Simulation summary

Crystal & Space group & Case & Theory & Remark & Result \\
\hline
Ta$_{9}$Co$_{2}$S$_{6}$ & P$\bar{6}$2m & Fe atom occupying a Co lattice site, 1 in 4 & OFR2 & doubtful: it includes the strain energy of another functional's geometry & energy of substitution 0.24 eV \\
Cs$_{3}$CdH$_{5}$ & I4/mcm & Ga atom occupying a Cd lattice site, 1 in 4 & r2SCAN meta-GGA & - & cell length a 8.373 Å; c lattice constant 12.72 Å; average of the 4 shortest interatomic distances from the doping site 1.602 Å; relative change in mean atomic volume 0.042 % \\
CuAg3Ge4P4S4 & R3m & - & SCAN+rVV10 & - & density of electronic states g(E) within roughly 0.4 eV on either side of the Fermi level 0.102 states/eV per atom \\
TiTa$_{6}$Nb$_{2}$ & P$\bar{3}$m1 & Hf atom occupying a Nb lattice site, 1 in 8 & HSE06 hybrid DFT & - & density of electronic states g(E) within roughly 0.4 eV on either side of the Fermi level 1.076 states/eV per atom \\
Ru$_{3}$Pt$_{4}$NiAl$_{4}$ & Cm & neutral Al monovacancy (next to 3 Al, 4 Pt and 3 Ru), 36-atom cell & AM05 & - & density of electronic states g(E) within roughly 0.4 eV on either side of the Fermi level 0.764 states/eV per atom \\
Sr2NbO4 & I4/mmm & (100) surface, 4.0 Å film & HSE06 hybrid DFT & - & density of electronic states g(E) within roughly 0.2 eV on either side of the Fermi level 0.401 states/eV per atom \\
Sc$_{3}$Sb$_{2}$S & P$\bar{3}$m1 & - & DFT-LDA & doubtful: it includes the strain energy of another functional's geometry & formation energy per atom -1.37 eV atom⁻¹ \\
scheelite-type CaMoO$_{4}$ & I4$_{1}$/a & Sn atom occupying a Ca lattice site, 1 in 4 & HSE06 hybrid DFT & - & energy of substitution 5.34 eV \\
Ba$_{3}$SiS$_{5}$ & P$\bar{4}$3m & - & HSE06 hybrid DFT & - & photon energy at which the absorption coefficient reaches 10 μm⁻¹ 4.377 eV; reflectance R at λ = 589 nm 12.69 %; n(589 nm) 2.107; k at 589 nm 0.000; n(193 nm) 2.820; k at 193 nm 1.167 \\
LaTa$_{4}$O$_{12}$ & Im$\bar{3}$m & Nb atom occupying a Ta lattice site, 1 in 8 & vdW-DF-C09 & doubtful: it includes the strain energy of another functional's geometry & energy of substitution 0.77 eV \\
HfVS$_{2}$Te$_{2}$ & P2/m & sheet, 2 layers & rev-vdW-DF2 & - & density of electronic states g(E) within roughly 0.2 eV on either side of the Fermi level 0.629 states/eV per atom; spin polarization near the Fermi level 62.77 %; largest atomic spin magnetic moment 1.231 μB \\
L12 AuCu3 & Pm-3m & - & DFT-LDA & - & density of electronic states g(E) within roughly 0.4 eV on either side of the Fermi level 0.264 states/eV per atom \\
FrZnBi & - & (11-20) film, about 9 Å thick & HSE06 hybrid DFT & doubtful: this k-mesh is coarse for a metal & EA 2.51 eV \\
LaGa$_{3}$Al$_{4}$O$_{12}$ & Cm & - & DFT (PBEsol) & doubtful: the cell and its end members may not have kept one structure & energy of mixing ΔE$_{mix}$ (reference states: LaAlO$_{3}$ and GaAlO$_{3}$, both in space group P21/m) 79.58 meV per atom \\
YLu$_{2}$Au$_{5}$ & Amm2 & - & PET-OMAD-S (machine-learned potential) & - & formation energy per atom -0.77 eV atom⁻¹ \\
Sn$_{3}$Si$_{2}$ & Imma & neutral Si monovacancy (site 1 of 2), 30-atom cell & r2SCAN meta-GGA & doubtful: a label or description may not fit the structure that was computed & average outward displacement of the defect's nearest neighbors -0.499 Å \\